First-principles data

formula	symmetry	system	theory	remark	surface formation energy [J m⁻²]
tetragonal Ba2Ag2CoO2Se2	No. 139	(1 0 0) surface, film 6.0 angstroms in thickness	r2SCAN	-	0.89
rhombohedral Pd4Ag	No. 166	(10-11) surface, film 7.1 angstroms in thickness	r²SCAN+SOC	doubtful: it includes the strain energy of another functional's geometry	1.66
trigonal HgZn2Se2Te	No. 156	(11-20) surface, film 8.4 angstroms in thickness	MACE-MPA-0 (machine-learned potential)	-	0.15
tetragonal Mg5AgIn4	No. 123	(1 1 0) surface, film 6.9 angstroms in thickness	LDA	doubtful: it includes the strain energy of another functional's geometry	0.87